First-principles data

V4SiSnC2 [P-6m2, #187], using the V4GaSnC2 cell parameters by DFT (PBEsol) => calculated band gap 0.00 eV